According to LDA, In$_{2}$GaAl$_{3}$P$_{6}$ (space group P$\bar{4}$m2) has a directionally averaged hole effective mass (harmonic mean) of 0.257 mₑ.
At the SCAN+rVV10 level, TiWPtCu (space group Pmmm) shows an E$_{f}$ of -0.34 eV per atom.
At the r2SCAN level, BeAl2Te3Se (space group P1) (-3% uniaxial strain along [100]) shows a d$_{max}$ from Te to its first coordination shell of 2.643 Å and an average transverse strain of 1.034 %.
According to vdW-DF-C09, Cs$_{2}$NaCdF$_{6}$ (space group Fm$\bar{3}$m) (at 4 GPa) has a lowest Γ-point phonon frequency excluding acoustic modes (imaginary reported as negative) of 79.80 cm^-1.
According to HSE12, Cs$_{2}$CaTeS (space group Ima2) (remark: doubtful: the cell and its end members may not have kept one structure) has a ΔH$_{mix}$ relative to Cs$_{2}$CaTe$_{2}$ (Ibam) and Cs$_{2}$CaS$_{2}$ (Ibam) of 8.293 meV atom⁻¹.
According to HSE06, GaVO4 (space group Fd-3m) (remark: without LO-TO splitting) has a highest phonon wavenumber at q = 0 (without LO–TO splitting) of 1013 cm^-1.
According to HSE06+D3, nickel dioxide (space group R$\bar{3}$m) has a theoretical E$_{g}$ (direct) of 2.931 eV.
According to PBEsol+D3(BJ), In$_{3}$Al$_{4}$P$_{7}$ (space group R3m) (+1.2% uniaxial strain along [1-100]) has a volume per atom of 22.3 Å³ per atom.
According to PBEsol, Zn2Hg2STe3 (space group R3m) has a density ρ of 6.818 g cm⁻³, an average nearest-neighbor distance of 2.566 Å, an a-axis lattice constant of 4.339 Å, a unit-cell edge length c of 42.42 Å and a mean bond length between the Zn site and its 4 nearest neighbours of 2.599 Å.
According to r2SCAN, Cu2GeSSe2 (space group Cmc21) (+1.2% biaxial strain in the (010) plane) has a theoretical VBM–CBM gap of 0.21 eV.
According to vdW-DF-C09, Ir$_{2}$SOCl$_{2}$ (space group Pm) has a highest zone-center phonon frequency of the computed cell of 540.5 cm^-1.
At the BLYP level, Sc2HfIr2 (space group P-3m1) (+2.25% uniaxial strain along [11-20]) shows a mean density of states in a window of roughly ±0.2 eV centred on E$_{F}$ of 0.624 states/eV per atom, a strain-induced change in total energy of 3.622 meV atom⁻¹ and a σ (uniaxial, tension positive) of 2.535 GPa.
According to CHGNet 0.3.0 (machine-learned potential), Mg₂EuAs₂ (space group No. 164) (under biaxial strain of -1.5% in the (0001) plane, other dimensions fixed) has a strain-induced change in total energy of 4.256 meV atom⁻¹ and an avg. in-plane stress (+ = tension) of -1.984 GPa.
According to r2SCAN, Cs$_{2}$SiAsP (space group Ima2) has an E$_{f}$ of -0.62 eV per atom.
At the PET-OMat-S+D3(BJ) (machine-learned potential) level, Sr$_{3}$SeO$_{6}$ (space group R$\bar{3}$) shows a volume per atom of 14.0 Å³ per atom.
According to SevenNet-0 (machine-learned potential), RuPd$_{5}$ (space group P$\bar{6}$2m) has a volume per atom of 15.3 Å³ per atom.
According to DD-r2SCANH, Sn$_{3}$S$_{2}$Se$_{4}$ (space group Cm) (+0.5% biaxial strain in the (001) plane) has a theoretical VBM–CBM gap of 1.68 eV.
According to r2SCAN, Zr$_{2}$GeTiO$_{8}$ (space group I$\bar{4}$) has a theoretical E$_{g}$ (direct) of 3.945 eV.
According to PBEsol+SOC, InAl$_{3}$AsP$_{3}$ (space group Amm2) has a volume per atom of 22.2 Å³ per atom.
According to EV93, BaCa2Sb2 (space group P-3m1) has a m$_{e}$* of 0.58 mₑ.
At the HSE06 level, BaCa2FeO5 (space group Immm) shows an E$_{f}$ of -2.41 eV per atom.
At the r2SCAN level, Y$_{2}$AgCu$_{3}$ (space group P4mm) shows a resistivity ρ at 300 K of 20.1 μΩ-cm.
According to PBEsol, Hf$_{2}$GaN (space group R$\bar{3}$m) has an E$_{f}$ of -1.18 eV per atom.
According to MACE-MPA-0 (machine-learned potential), wurtzite zinc telluride has a lowest Γ-point phonon frequency excluding acoustic modes (imaginary reported as negative) of 42.14 cm^-1.